First-principles data

Calculations on the Vac_P^{0} defect (next to 1 Al and 3 Ga) in trigonal GaAlNP (P3m1) (32-atom supercell, -1% in-plane biaxial strain, (0001)-oriented in the ordered crystal's frame, pure-element reservoirs) with RPBE (remark: doubtful: it includes the strain energy of another functional's geometry) yield a formation energy E_f of -0.1 eV.

Calculations on the Vac_Sn^{0} defect in trigonal Pb2SnSe3 (P-3m1) (pure-element reservoirs, 24-atom supercell) with PBEsol yield a formation energy E_f of 1.6 eV.

With LDA, we obtain for the Vac_Cd^{0} defect (site 2 of 4) in monoclinic Cd3HgZnSe5 (Cm) (pure-element reservoirs, 40-atom supercell) (remark: doubtful: it includes the strain energy of another functional's geometry) a formation energy E_f of 3.2 eV.

With PET-OMat-S (machine-learned potential), we obtain for the Sn_Hf^{0} defect in orthorhombic HfSnO4 (Cmmm) (pure-element reservoirs, 24-atom supercell) a formation energy E_f of 5.8 eV.

With rVV10, we obtain for the W_Te^{0} defect (site 2 of 2) in hexagonal WSTe (P-6m2) (pure-element reservoirs, 36-atom supercell) a formation energy E_f of 3.5 eV.

With PBEsol, we obtain for the Vac_Zr^{0} defect in cubic zirconium(III) nitride (32-site supercell, μ_Zr at the Zr-rich limit) a formation energy E_f of 3.6 eV.

Calculations on the Vac_O^{0} defect (site 4 of 4) in monoclinic CaGa4O7 (C2/c) (pure-element reservoirs, 24-atom supercell) with MACE-MPA-0 (machine-learned potential) yield a formation energy E_f of 4.7 eV.

Calculations on the S_W^{0} defect in tetragonal WS3 (tungsten(VI) sulfide) (P4/ncc) (32-site supercell, μ_W at the W-rich limit) with r2SCAN (remark: doubtful: it includes the strain energy of another functional's geometry) yield a formation energy E_f of 4.3 eV.

With revPBE+D3(BJ), we obtain for the O_i^{0} defect in orthorhombic Al2AsPO8 (P222) (pure-element reservoirs, 24-atom supercell) (remark: doubtful: it includes the strain energy of another functional's geometry) a formation energy E_f of 1.1 eV.

Calculations on the Vac_Mg^{0} defect in rhombohedral LiMgH3 (R3c) (pure-element reservoirs, 70-atom supercell) with PET-OMat-S (machine-learned potential) yield a formation energy E_f of 4.1 eV.

With SevenNet-l3i5+D3(BJ) (machine-learned potential), we obtain for a neutral F interstitial in HfSiC2 (R3m) (28-atom cell, from the pure elements) a formation energy E_f of -2.1 eV.

Calculations on the H_i^{0} defect in trigonal tellurium (pure-element reservoirs, 27-atom supercell) with PBEsol (remark: doubtful) yield a formation energy E_f of 1.0 eV.

With LDA, we obtain for the Vac_Se^{0} defect in rhombohedral Pb2SSe (R-3m) (pure-element reservoirs, 28-atom supercell) a formation energy E_f of 2.2 eV.

Calculations on the Vac_W^{0} defect (site 3 of 3) in orthorhombic TaW3S8 (Pmm2) (pure-element reservoirs, 24-atom supercell) with PBE+D3(BJ) yield a formation energy E_f of 6.4 eV.

With rev-vdW-DF2, we obtain for the Vac_Se^{0} defect (site 1 of 3) in trigonal LiTi3Se6 (P-3m1) (pure-element reservoirs, 30-atom supercell) (remark: doubtful: it includes the strain energy of another functional's geometry) a formation energy E_f of 2.8 eV.

With PBE, we obtain for the Se_Hg^{0} defect (next to 4 Se) in trigonal Hg3Zn3Se5Te (P3m1) (pure-element reservoirs, 36-atom supercell) (remark: doubtful: it includes the strain energy of another functional's geometry) a formation energy E_f of 1.4 eV.

Calculations on the Vac_N^{0} defect in hexagonal YN (yttrium(III) nitride) (P6_3/mmc) (48-site supercell, μ_N at the N-rich limit) with r2SCAN yield a formation energy E_f of 4.1 eV.

With PET-MAD-S 1.6 (machine-learned potential), we obtain for a neutral Hf-on-W antisite (site 3 of 3) in HfW3Al2C2 (P3m1) (32-atom cell, from the pure elements) a formation energy E_f of -2.1 eV.

Calculations on the Pt_Ni^{0} defect (next to 1 Co, 4 Fe and 7 Pt) in monoclinic Fe3CoPt5Ni3 (P2/m) (pure-element reservoirs, 24-atom supercell) with PET-OMat-S (machine-learned potential) yield a formation energy E_f of 0.1 eV.

Calculations on the Vac_Pb^{0} defect in tetragonal MgPbO2 (P4/nmm) (pure-element reservoirs, 32-atom supercell) with PBEsol yield a formation energy E_f of 4.2 eV.

Calculations on the Vac_Ti^{0} defect in trigonal Ti3Co3Ge2Si (P3) (pure-element reservoirs, 27-atom supercell) with MACE-MPA-0 (machine-learned potential) yield a formation energy E_f of 2.7 eV.

With PBE, we obtain for the Vac_In^{0} defect in cubic GaIn3N4 (P-43m) (pure-element reservoirs, 32-atom supercell) a formation energy E_f of 5.7 eV.

Calculations on the Vac_Al^{0} defect in orthorhombic In2GaAlP4 (Pmm2) (pure-element reservoirs, 32-atom supercell) with PBE yield a formation energy E_f of 4.9 eV.

With PBEsol, we obtain for the Ni_Ta^{0} defect in cubic TaNiSi (F-43m) (pure-element reservoirs, 24-atom supercell) a formation energy E_f of -0.3 eV.

Calculations on the Vac_Zn^{0} defect in zinc-blende ZnS (32-site supercell, μ_Zn at the Zn-rich limit) with LDA (remark: doubtful: it includes the strain energy of another functional's geometry) yield a formation energy E_f of 4.2 eV.

With SCAN, we obtain for the Vac_Ag^{0} defect in cubic LiMg3Ag4 (Im-3m) (pure-element reservoirs, 32-atom supercell) (remark: doubtful: it includes the strain energy of another functional's geometry) a formation energy E_f of 0.7 eV.

With PBEsol, we obtain for a neutral B-on-Fe antisite in Fe2B (I4/mcm) (24-atom cell, Fe-rich) a formation energy E_f of 2.8 eV.

With PET-OMat-S (machine-learned potential), we obtain for the Vac_Zn^{0} defect (site 1 of 4) in trigonal MgCdZn4O6 (P3m1) (pure-element reservoirs, 36-atom supercell) a formation energy E_f of 5.1 eV.

With PBE, we obtain for the Va_Al^{0} defect in A15 V3Al (32-site supercell, μ_V at the V-rich limit) a formation energy E_f of 3.1 eV.

Calculations on the O_i^{0} defect in tetragonal K2TaNbO6 (P4/mmm) (pure-element reservoirs, 30-atom supercell) with PBE (remark: doubtful: it includes the strain energy of another functional's geometry) yield a formation energy E_f of 4.8 eV.

With r2SCAN, we obtain for the Vac_P^{0} defect (site 3 of 5) in monoclinic In3Ga4P5As2 (Cm) (pure-element reservoirs, 28-atom supercell) a formation energy E_f of 2.9 eV.

With PET-MAD-S 1.6 (machine-learned potential), we obtain for the Vac_As^{0} defect in hexagonal Zr5Bi3As (P6_3/mcm) (pure-element reservoirs, 36-atom supercell) a formation energy E_f of 1.6 eV.